Calculated properties

tetragonal ZrSrO<sub>3</sub> in I4/mcm, tetragonal (-2% uniaxial strain along [110]) was studied in DFT-PBE, where its strain energy per atom equals 4.233 meV atom⁻¹ and its σ (uniaxial, tension positive) equals -4.856 GPa.
Within DFT (r2SCAN), GaIn<sub>2</sub>AsSb<sub>2</sub> in Pmn2<sub>1</sub>, orthorhombic (+2.4% uniaxial strain along [100]) is found to have a strain energy per atom of 3.680 meV atom⁻¹ and a σ (uniaxial, tension positive) of 1.503 GPa.
Al<sub>2</sub>YLuO<sub>6</sub> in R32, rhombohedral (+1.5% biaxial strain in the (10-10) plane, other dimensions held) was studied in DFT-PBEsol (remark: doubtful: the cells may differ in a second way, such as a distortion that only some of them made, so their differences needn't come from the stated change), where its strain energy per atom equals 4.940 meV atom⁻¹ and its average in-plane stress (tensile positive) equals 5.926 GPa.
Ga4PAs3 in R3m (-4.5% uniaxial strain along [0001]) was studied in PET-OMAD-S (machine-learned potential), where its strain energy per atom equals 17.43 meV atom⁻¹ and its σ (uniaxial, tension positive) equals -5.628 GPa.
Within DFT-PBEsol, rock-salt LiCl in Fm-3m, cubic (+0.8% biaxial strain in the (110) plane) is found to have a strain energy per atom of 0.358 meV atom⁻¹ and an average in-plane stress (tensile positive) of 0.594 GPa.
ordered Ge<sub>0.5</sub>Si<sub>0.5</sub>C in P-6m2, hexagonal (-0.75% biaxial strain in the (0001) plane) was studied in r2SCAN+rVV10, where its strain energy per atom equals 3.764 meV atom⁻¹ and its average in-plane stress (tensile positive) equals -5.274 GPa.
Within AM05, tetragonal LaOCl (-1.5% biaxial strain in the (001) plane) is found to have a strain energy per atom of 3.715 meV atom⁻¹ and an average in-plane stress (tensile positive) of -2.114 GPa.
A freestanding sheet of NbZrHfSe<sub>6</sub> (+1.5% biaxial strain in its plane) was studied in PET-OMAD-S (machine-learned potential), where its strain energy per atom equals 3.726 meV atom⁻¹ and its average in-plane stress σ<sub>2D</sub> (+ tensile, − compressive) equals 1.032 N/m.
Within SevenNet-0 (machine-learned potential), FeCo<sub>2</sub>CSn in P4/mmm, tetragonal (+1.12% shear strain between [001] and [110]) is found to have a strain energy per atom of 0.092 meV atom⁻¹ and a shear stress σ<sub>s</sub> of 0.229 GPa.
GaAlNP in Cm (-3% biaxial strain in the (010) plane) was studied in PET-MAD-S 1.6 (machine-learned potential), where its strain energy per atom equals 20.72 meV atom⁻¹ and its average in-plane stress (tensile positive) equals -7.440 GPa.
Within PET-MAD-S 1.6 (machine-learned potential), ordered Hf<sub>0.75</sub>Ti<sub>0.25</sub>N in R-3m, rhombohedral (+3% biaxial strain in the (0001) plane) is found to have a strain energy per atom of 22.56 meV atom⁻¹ and an average in-plane stress (tensile positive) of 10.74 GPa.
Within DFT (LDA), MnP-type NiSi in Pnma, orthorhombic (-2% biaxial strain in the (010) plane) is found to have a strain energy per atom of 5.832 meV atom⁻¹ and an average in-plane stress (tensile positive) of -4.159 GPa.